Within PBEsol, the (11-20) surface of Ca2SbCl (P3m1) (6.9 Å film) is found to have a valence band maximum below the vacuum level of 3.89 eV. Within PBEsol+U, a (010)-oriented titanium orthosilicate surface (Cmmm, #65) (thickness t = 15.7 Å) is found to have a computed Eg (direct) of 1.272 eV. A two-dimensional (2D) nanosheet of In₂AlGaSe₄ was studied in PBEsol+D3(BJ), where its formation energy per atom equals -0.28 eV/atom. a (11-20)-oriented BaCa₂S₃ surface (P-3m1, #164) (thickness t = 6.2 Å) was studied in PBEsol, where its γ_surf equals 0.88 J/m^2. A neutral B interstitial in BiTe (P-3m1) (36-atom cell, Bi-rich) was studied in LDA (remark: doubtful: it includes the strain energy of another functional's geometry), where its formation energy equals 3.15 eV. Within r²SCAN+D3(BJ), a neutral H interstitial defect in L-antimony(III) oxyfluoride (Pnma, #62) (24-atom host supercell) is found to have a largest displacement of a host atom of 1.308 Å. A W substitutional on Nb in D019 NbCo₃ (1 in every 6 substituted) was studied in rVV10 (remark: doubtful: the average over energy may be far from the value at the Fermi level itself, and can even change the other way), where its near-Fermi-level density of states (DOS, window half-width ≈ 0.4 eV) equals 1.056 states/eV per atom. spinel MgIn2O4 (Fd-3m) was studied in PBE, where its electron band mass equals 0.25 mₑ. Within PBE, a (11-20)-oriented CdZn₃O₄ surface (P3m1, #156) (thickness t = 6.7 Å) is found to have an electron affinity of 4.82 eV. a (11-20)-oriented LaY surface (P-6m2, #187) (thickness t = 7.1 Å) was studied in SevenNet-0 (machine-learned potential), where its γ_surf equals 0.48 J/m^2. a (11-20)-oriented BeZn₂SSe₂ surface (P3m1, #156) (thickness t = 9.5 Å) was studied in HSE06, where its valence band maximum below the vacuum level equals 6.39 eV. Sn3Ge (P3m1) was studied in PBE+D3(BJ), where its computed E_gap equals 0.00 eV. Experimentally, ZnS (phase not stated) has an ionisation energy of 7.5 eV. The (10-10) surface of wurtzite ZnS (P63mc) (6.6 Å film) was studied in HSE06@PBE, where its valence band maximum below the vacuum level equals 6.79 eV. Within PET-MAD-S 1.6+D3(BJ) (machine-learned potential), a neutral Se-on-Te antisite (next to 2 Bi and 1 Sb) in BiSb3Se3Te3 (Pm) (40-atom cell, from the pure elements) is found to have a formation energy of -0.22 eV. Within r2SCAN, W₂Cr₂PN₃ (P3m1, #156) (remark: doubtful: it includes the strain energy of another functional's geometry) is found to have an energy relative to the composition-weighted average of WCrN₂ and WCrP₂ in their P3m1 forms of 131.1 meV/atom. a (010)-oriented Ge₂BiSbTe₅ surface (Cm, #8) (thickness t = 12.1 Å) was studied in HSE06, where its electron affinity equals 3.90 eV. Co₂NiSi₆ (I4/mmm, #139) was studied in LDA, where its near-Fermi-level density of states (DOS, window half-width ≈ 0.2 eV) equals 0.263 states/eV per atom. The (11-20) surface of Al2NP (P3m1) (8.7 Å film) was studied in revPBE+D3(BJ) (remark: doubtful: it includes the strain energy of another functional's geometry), where its γ_surf equals 0.84 J/m^2. KCrSb2S7 (C2) was studied in r2SCAN (remark: doubtful: it includes the strain energy of another functional's geometry), where its formation energy per atom equals -0.50 eV/atom. A neutral Nb-on-Ta antisite in TaNb3C4 (Pm-3m) (32-atom cell) was studied in PBEsol, where its mean radial shift ⟨Δr⟩ of the defect's first neighbours (negative if inward) equals 0.011 Å and its largest displacement of a host atom equals 0.011 Å. In the lab, Al (fcc, Fm-3m) shows a mean surface energy of 1.14 J/m². Within SevenNet-0 (machine-learned potential), the (111) surface of Al (Fm-3m) (11.6 Å film) is found to have a γ_surf of 0.59 J/m^2. a (010)-oriented orthorhombic lithium thiogallate surface (thickness t = 3.9 Å) was studied in PBEsol, where its mean nearest-neighbor separation equals 2.236 Å, its geometric slab thickness excluding atomic radii equals 2.568 Å and its shortest interatomic distance equals 2.160 Å. Within r²SCAN+rVV10, a two-dimensional (2D) nanosheet of boron nitride (P-6m2, #187) (number of layers: 1) is found to have a valence band maximum below the vacuum level of 6.05 eV. In experiments on the (110) surface of InSb (F-43m), the ionisation energy is 4.77 eV (single crystal, (110) face, photoelectric threshold). Within HSE06, the (110) surface of zinc-blende InSb (F-43m) (13.7 Å film) is found to have a valence band maximum below the vacuum level of 4.88 eV.